DFT results

La-Y-Pd compound LaY2Pd (Pnma, orthorhombic) | r²SCAN | slope of ln(magnetic moment) vs. ln(volume) 1.36 | bulk modulus 47.1 GPa
LiFeSi2O6 (C2/c) | r2SCAN+U | average partial charge on lithium by Bader partitioning 0.92 e | average partial charge on iron by Bader partitioning 2.00 e | average partial charge on silicon by Bader partitioning 3.34 e | average partial charge on oxygen by Bader partitioning -1.60 e
Pr2Pd2Cd (P4/mbm) | r²SCAN | C11 100 GPa | C12 62.6 GPa | C13 65.6 GPa | C33 109 GPa | C44 35.1 GPa | C66 33.9 GPa
manganese palladium platinum phosphide MnPd4PtP (P4/mmm, tetragonal) | r²SCAN | imaginary part of the interband dielectric function at 3 eV 14 | imaginary part of the interband dielectric function at 5 eV 5.8
Pu3IBr7 (Cm, monoclinic) | HSE | theoretical band gap in one spin channel 5.41 eV
rubidium lithium tungsten oxide RbLiWO4 (Cc, monoclinic) | r²SCAN | theoretical smallest direct gap 5.51 eV | theoretical energy gap including spin-orbit interaction 5.49 eV
Gd-Pt-In compound GdPt2In (P63/mmc, hexagonal) | r²SCAN | magnetization 1.03 T | spin polarisation at the Fermi level 12 %
WMo3Te2Se6 (P-6m2, hexagonal) | r2SCAN+rVV10 | energy above the convex hull 44 meV per atom | cohesive energy (E_coh) 4.53 eV/atom | density ρ 7.62 g/cm^3 | formation energy E_f calculated with spin–orbit coupling (SOC) -0.555 eV/atom